Compound & System & Method & Remark & Thermodynamic charge transition level ε(+3/+2) referenced to the InAs valence band maximum [eV] & Thermodynamic charge transition level ε(+3/+1) referenced to the InAs valence band maximum [eV] & Thermodynamic charge transition level ε(+2/+1) referenced to the InAs valence band maximum [eV] & Thermodynamic charge transition level ε(+1/0) referenced to the InAs valence band maximum [eV] & Thermodynamic charge transition level ε(+1/-1) referenced to the InAs valence band maximum [eV] & Thermodynamic charge transition level ε(0/-1) referenced to the InAs valence band maximum [eV] \\
\hline
V_As defect in the vicinity of the interface between Al$_{2}$O$_{3}$ and the In-terminated (001) surface of InAs & 8.2 Å into the InAs from interface 2, the lower cation-terminated (001) face of InAs against Al2O3, at a site bonded to 4 In & r²SCAN & one site in one model; one charge is only metastable; the same calculation in HSE06 missed its lab check & 0.04 & -0.23 & -0.50 & 0.48 & 0.40 & 0.32 \\